At the r2SCAN with semicore states level, an O atom (bonded to 3 In at 2.05 to 2.22 Å) in amorphous In-Ga-O with In:Ga = 3:1 (melt-quench model no. 4, without defects) (remark: such values missed their lab check; a learned potential made the glass) shows a quadrupole coupling C_Q of ¹⁷O of 6.00 MHz.
According to HSE06 on r2SCAN geometries, an In atom (neighbours O at 2.16, 2.19, 2.21, 2.21, 2.25 and 2.31 Å; nearest metal Zn at 3.04 Å; 4.95 Å from the defect) at an O vacancy holding one H (charge 0; as H on metal; the missing O was bonded to 1 In and 3 Zn; nearest metals Zn at 1.7 Å, In at 1.9 Å, Zn at 2.1 Å, Zn at 2.6 Å and Zn at 3.5 Å) in amorphous phase of In-Ga-Zn-O with 1:1:2 cation stoichiometry (remark: a learned potential made the glass; it may ionize in a larger cell; this form is never the stable one in HSE06) has a net s spin on the atom (in its PAW sphere) of 0.005 electrons, a net p spin on the atom (in its PAW sphere) of 0.002 electrons and a net d spin on the atom (in its PAW sphere) of 0.001 electrons.
At the r2SCAN+rVV10 level, diethyl disulfide adsorbed on Cu(111) (clean surface) (cell footprint 0.88 nm²) (remark: crowded by its periodic images) shows a molecular adsorption energy (negative if bound) of -1.44 eV.
According to rev-vdW-DF2 with HSE06 band edges, a vanadium-on-Ge substitution in zinc blende Ge<sub>0.5</sub>Si<sub>0.5</sub> (space group F-43m) (each chemical potential set to the energy per atom of the pure element) (remark: not checked against measurements) has a formation energy with Fermi level in mid gap of 2.38 eV and a most stable charge with Fermi level in mid gap of -1 e.
At the r2SCAN+rVV10 level, a surface Mg atom (bonded to 5 O, and to N of the adsorbate; 0.1 Å above the adsorbate-free surface's top heavy atom) beside intact adsorbed SiMe3(NMe2) on bare (100) face of MgO (surface coverage 0.71 nm⁻²) shows a shortest bond length Mg-O of 2.12 Å, a longest bond length Mg-O of 2.23 Å and a bond length Mg-N (to the adsorbate) of 2.46 Å.
At the PBEsol ΔSCF on r2SCAN+rVV10 geometries level, a C atom (in C2H8AlHfO3; bonded to 3 H and Al; one of 2 alike) of the adsorbed product of the step Hf-O-H* + AlMe3 → Hf-O-AlMe2* + CH4 (earlier: HfCl4 binds at O-H and loses Cl as HCl, then H2O replaces the grafted group's Cl with OH, releasing HCl (three times)) on α-cristobalite SiO<sub>2</sub>(101) surface with 4.9 single silanol groups per nm² (surface coverage 0.61 nm⁻²) (remark: its lab check passed, but had no case like this; the product may have lower forms) shows a core-level C 1s binding energy (from the vacuum level of the adsorbate-free surface, calibrated to one measured line) of 289.09 eV.
At the harmonic transition-state theory on r2SCAN+rVV10//rev-vdW-DF2 level, the reaction Al(N(CH3)2)* → Al* + N(CH3)2* on Mo(321) (remark: the same calculation in rev-vdW-DF2 missed its lab check on barriers) shows a log10 of the forward rate constant in s⁻¹ (200 °C) of 6.7, a log10 of the forward rate constant in s⁻¹ (300 °C) of 7.9, a log10 of the forward rate constant in s⁻¹ (400 °C) of 8.7 and a log10 of the backward rate constant in s⁻¹ (300 °C, per site at unit coverages) of 3.5.
At the optB88-vdW//PBE0-D3(BJ) level, the gas-phase reaction Al(CH3CH(CH2)CH3)2(hfac) → Al(CH3CH(CH2)CH3)(CH3CHCH2)(hfac) + CH3 (hfac: hexafluoroacetylacetonate) (remark: not checked against measurements) shows a reaction enthalpy at 298 K of 251.9 kJ/mol.
At the r2SCAN+rVV10 level, a substrate-free ZrO<sub>2</sub> film 6 cation layers thick, cut parallel to the (010) plane of the antipolar Pbca crystal (indexed with a = 10.1 Å, b = 5.3 Å, c = 5.1 Å, coverage of 2 H<sub>2</sub>O per 51 Å² on each surface) (remark: this method missed its lab check) shows a surface energy (mean of both faces, relative to the crystal and free H2O at 0 K) of 0.54 J/m2 and an energy change from the bare film (per H2O taken up, negative if favorable) of -2.286 eV.
According to ωB97M-V//ωB97X-D3(BJ), the gas-phase protolysis CoCp(CO)2 + HI → CoI(CO)2 + CpH (remark: this method missed its lab check on activation energies) has an activation enthalpy at 298 K (from separated reactants, singlet path) of 88.7 kJ/mol.
At the HSE06 level, oxygen interstitial (O_i) in low-density amorphous InGaZnO<sub>4</sub>, density 5.24 g/cc (at a site where it rests at charge 0 as a peroxide ion, with O bonded to Zn at 1.96 Å, Zn at 2.10 Å, In at 2.23 Å, and O bonded to Zn at 2.01 Å, In at 2.32 Å) (remark: a learned potential made the glass; not checked against measurements, and a related check on crystals missed; a single hole may be bound too weakly; one site in one model) shows an effective correlation energy U of -0.69 eV.
At the r2SCAN+rVV10 level, atomic F adsorbed on hydroxylated α-Al2O3(0001), with 5.1 terminal OH and 5.1 bridging OH per nm² (coverage of 0.73 nm⁻²) (remark: not checked against measurements; the gap nearly closes, so it's sensitive to the cell and method; a bond of the surface opens) shows an adsorption energy (negative if bound) of -2.68 eV and an adsorption energy (against half a free F2 molecule) of -1.82 eV.
At the RPBE on r2SCAN+rVV10 geometries level, one Re atom on free-standing 1L 1H-MoS<sub>2</sub> with a 21.8°-misoriented 5-7 tilt boundary with Mo-Mo bonds (remark: the same calculation in r2SCAN+rVV10 missed its lab check; the saddle is unconfirmed) shows an energy relative to an adatom on the pristine sheet (at the transition state for passing through) of -3.34 eV.
According to a mean-field microkinetic model on r2SCAN+rVV10//rev-vdW-DF2 (worse than guessing on published processes), MoCl<sub>4</sub>/SiH<sub>3</sub>Cl thermal ALD of Mo<sub>3</sub>Si (MoCl<sub>4</sub> dosed first) on Si-terminated Mo<sub>3</sub>Si(110) (doses: 10 Pa for 2 s then 100 Pa for 10 s, with 5 s purges) (remark: this model missed its lab check; some by-products' volatility is assumed; self-limited growth, off the film's composition; the amount may depend on the film's assumed reach) has a net Mo growth per cycle (300 °C) of 26 atoms/nm², a net Si growth per cycle (300 °C) of 52 atoms/nm², a net Mo growth per cycle (400 °C) of 27 atoms/nm² and a net Si growth per cycle (400 °C) of 54 atoms/nm².
At the ωB97M-V/SMD//B3LYP-D4 level, the reaction Si(OH)(CH<sub>3</sub>)<sub>3</sub> + HF → SiF(CH<sub>3</sub>)<sub>3</sub> + H<sub>2</sub>O in aqueous solution (1 mol dm⁻³ in pure water, undissociated forms, no explicit solvent) (remark: checked against only a few measurements; the continuum hydrates HF too weakly) shows a Gibbs energy of reaction at 25 °C of -44.4 kJ/mol and an electronic energy of reaction of -53.0 kJ/mol.
At the r2SCAN-D4//ωB97X-D3(BJ) level, the gas-phase EI fragmentation pathway MoF<sub>5</sub>Cl + e⁻ → MoF<sub>5</sub> + Cl⁺ + 2e⁻ (remark: not checked against measurements) shows a thermochemical threshold energy at 0 K of 15.55 eV.